First-principles data

monoclinic Zr4Ca3SrN8 (C2/m); r2SCAN-L (remark: doubtful: it includes the strain energy of another functional's geometry); energy of mixing from CaZrN2 and SrZrN2 in the Imma structure: 31.10 meV/atom